DFT results

Task: estimate the HSE06 result for Ti6PtAs2 (P-62m).
Answer: formation energy -0.9 eV/atom

Task: estimate the PET-OMat-S+D3(BJ) (machine-learned potential) result for Cd<sub>2</sub>Sn<sub>2</sub>Te<sub>5</sub>Zn (R3m, No. 160).
Answer: formation energy -0.2 eV/atom

Q: What does mBEEF give for Al<sub>3</sub>CoIr<sub>2</sub>Ti<sub>3</sub> (P-62m, No. 189)?
A: The formation energy is -0.8 eV/atom.

Q: What does optB86b-vdW give for MoS<sub>3</sub>Sn<sub>2</sub>Te<sub>3</sub> (P3m1, No. 156)?
A: The formation energy is -0.3 eV/atom.

Task: estimate the LDA result for Ge<sub>2</sub>NbSi<sub>6</sub>Ta<sub>2</sub>W (I4mm, No. 107) (remark: doubtful: it includes the strain energy of another functional's geometry).
Answer: formation energy -0.4 eV/atom

Q: What does r²SCAN give for ZrAgGa2 (P4/mmm)?
A: The formation energy is -0.4 eV/atom.

Q: What does vdW-DF3-opt1 give for Hg<sub>3</sub>MgSe<sub>2</sub>Te<sub>2</sub> (Cmm2, No. 35)?
A: The formation energy is -0.3 eV/atom.

Task: estimate the HSE06 result for Al<sub>2</sub>RhRu<sub>2</sub>Ta (P4mm, No. 99).
Answer: formation energy -0.9 eV/atom

Task: estimate the r²SCAN+SOC result for AlBaMg (I4/mmm, No. 139).
Answer: formation energy -0.2 eV/atom

Q: What does WC give for AlAu<sub>2</sub>Cu<sub>9</sub> (P-3m1, No. 164)?
A: The formation energy is -0.1 eV/atom.

Q: What does r²SCAN give for Si<sub>4</sub>TaTi<sub>3</sub> (Pmm2, No. 25)?
A: The formation energy is -0.4 eV/atom.

Task: estimate the PBEsol+D3(BJ) result for MgSnN2 (I-42d) (remark: doubtful: it includes the strain energy of another functional's geometry).
Answer: formation energy -0.6 eV/atom